DFT (r2SCAN) predicts that Ir3La2Sn4Zn [P-4m2] has a bandwidth of hyperbolic dispersion of 0.00 eV and a mean ε2 over 800–2500 nm (interband only, no Drude term) of 32.
DFT (r2SCAN) gives V6Mo5Pd [Immm] a bandwidth of hyperbolic dispersion of 0.00 eV and a mean ε2 over 800–2500 nm (interband only, no Drude term) of 75.
DFT (r2SCAN) predicts that Ag2InMg7 [P3m1] has a bandwidth of hyperbolic dispersion of 0.00 eV and a mean ε2 over 800–2500 nm (interband only, no Drude term) of 31.
DFT (r2SCAN) gives BiCa2IrN [P4/mmm] a bandwidth of hyperbolic dispersion of 0.00 eV and a mean ε2 over 800–2500 nm (interband only, no Drude term) of 18.
DFT (r2SCAN) predicts that BaRhZn2 [Cmcm] has a bandwidth of hyperbolic dispersion of 0.00 eV and a mean ε2 over 800–2500 nm (interband only, no Drude term) of 24.
DFT (r2SCAN) predicts that PtGa [Pnma] has a bandwidth of hyperbolic dispersion of 0.00 eV and a mean ε2 over 800–2500 nm (interband only, no Drude term) of 13.
DFT (r2SCAN) predicts that Al2RhSr [Cmcm] has a bandwidth of hyperbolic dispersion of 0.00 eV and a mean ε2 over 800–2500 nm (interband only, no Drude term) of 30.
DFT (r2SCAN) gives BaCa2Ag9 [R-3m] a bandwidth of hyperbolic dispersion of 0.00 eV and a mean ε2 over 800–2500 nm (interband only, no Drude term) of 48.
DFT (r2SCAN) predicts that Ti4InC2Bi [P-6m2] has a bandwidth of hyperbolic dispersion of 0.00 eV and a mean ε2 over 800–2500 nm (interband only, no Drude term) of 35.
DFT (r2SCAN) predicts that CuPdSc [Cmcm] has a bandwidth of hyperbolic dispersion of 0.00 eV and a mean ε2 over 800–2500 nm (interband only, no Drude term) of 32.
DFT (r2SCAN) gives Au3CuSn4Sr2 [P-4m2] a bandwidth of hyperbolic dispersion of 0.00 eV and a mean ε2 over 800–2500 nm (interband only, no Drude term) of 24.
DFT (r2SCAN) gives CaHf2N4Sc [Imma] a bandwidth of hyperbolic dispersion of 0.00 eV and a mean ε2 over 800–2500 nm (interband only, no Drude term) of 0.73.
DFT (r2SCAN) predicts that Sn2Y [Cmmm] has a bandwidth of hyperbolic dispersion of 0.00 eV and a mean ε2 over 800–2500 nm (interband only, no Drude term) of 43.
DFT (r2SCAN) gives Ba3Ir2O7 [I4/mmm] a bandwidth of hyperbolic dispersion of 0.28 eV and a mean ε2 over 800–2500 nm (interband only, no Drude term) of 2.8.
DFT (r2SCAN) predicts that ZnZr8 [I4/mmm] has a bandwidth of hyperbolic dispersion of 0.00 eV and a mean ε2 over 800–2500 nm (interband only, no Drude term) of 57.
DFT (r2SCAN) predicts that Ca2CuGa2 [C2/m] has a bandwidth of hyperbolic dispersion of 0.00 eV and a mean ε2 over 800–2500 nm (interband only, no Drude term) of 34.
DFT (r2SCAN) predicts that CaY2Ni4Ga2 [C2/m] has a bandwidth of hyperbolic dispersion of 0.00 eV and a mean ε2 over 800–2500 nm (interband only, no Drude term) of 38.
DFT (r2SCAN) gives AgZn3Al3 [P63/m] a bandwidth of hyperbolic dispersion of 0.00 eV and a mean ε2 over 800–2500 nm (interband only, no Drude term) of 96.
DFT (r2SCAN) gives Ag4CaMg [P6/mmm] a bandwidth of hyperbolic dispersion of 0.00 eV and a mean ε2 over 800–2500 nm (interband only, no Drude term) of 19.
DFT (r2SCAN) gives Zr2Ni2Ga [Immm] a bandwidth of hyperbolic dispersion of 0.00 eV and a mean ε2 over 800–2500 nm (interband only, no Drude term) of 45.
DFT (r2SCAN) gives BCa2InPd6 [C2/m] a bandwidth of hyperbolic dispersion of 0.00 eV and a mean ε2 over 800–2500 nm (interband only, no Drude term) of 26.
DFT (r2SCAN) gives InIr2Mg2Sc5 [P4/mbm] a bandwidth of hyperbolic dispersion of 0.00 eV and a mean ε2 over 800–2500 nm (interband only, no Drude term) of 36.
DFT (r2SCAN) predicts that CuPd4Sn2Sr [R-3m] has a bandwidth of hyperbolic dispersion of 0.00 eV and a mean ε2 over 800–2500 nm (interband only, no Drude term) of 21.
DFT (r2SCAN) predicts that Ag2Au4Ba3 [C2/m] has a bandwidth of hyperbolic dispersion of 0.00 eV and a mean ε2 over 800–2500 nm (interband only, no Drude term) of 16.